Simulation summary

Compound; Space group; System; Theory; Remark; Result
spinel VMg2O4; -; -; HSE06; -; largest single-site spin moment (m_max) 1.083 μB
cubic Pd3LaS4; Pm-3n, #223; V_La^0, 32-atom supercell, referenced to the pure elements; LDA; doubtful: it includes the strain energy of another functional's geometry; energy of formation 7.00 eV
Fe5O8; -; (110)-oriented slab, around 10 Å in thickness; PBEsol; -; "a 4.678 Å; b-axis length 5.731 Å; ⟨dNN⟩ 1.855 Å; thickness between the outermost atoms 8.557 Å"
Pd5Au2Sb; I4/mmm; -; HSE06; doubtful: it includes the strain energy of another functional's geometry; E_f -0.40 eV atom⁻¹